Computed values

| compound | space group | method | result |
|---|---|---|---|
| orthorhombic MoScSi | Pnma, orthorhombic | r²SCAN | free-carrier plasma frequency 2.91 eV; RMS Fermi velocity 3.33 ×10⁵ m/s; product of electrical resistivity ρ and carrier mean free path λ 20.5 ×10⁻¹⁶ Ω m²; minimum unscreened plasma frequency 2.32 eV; maximum plasma energy ħω_p 3.42 eV; ρλ product along the best axis 14.2 ×10⁻¹⁶ Ω m² |
| C26H28Cl2N4O2RuS2 | C2 | r2SCAN+rVV10 | N 2p orbital occupancy per atom 3.6; occupied N 2p band centre relative to the VBM -5.02 eV; H 1s orbital occupancy per atom 0.7; occupied H 1s band centre relative to the VBM -6.59 eV; Ru 4d orbital occupancy per atom 7.0; occupied Ru 4d band centre relative to the VBM -1.69 eV |
| Ca2OsH6 | Fm-3m | r2SCAN shifted to the HSE06 gap | direct-transition absorption onset at α = 10 × 10⁴ cm⁻¹ 5.00 eV; 589 nm absorption coefficient due to k-conserving transitions 0.00 per μm; ideal solar cell efficiency for a 0.5 μm thick absorber with direct absorption only 0.0 % |
| monoclinic Sn₃Ta₄Sc₂C₃ | C2/c, monoclinic | r²SCAN | average volume per atom 16.1 Å^3/atom |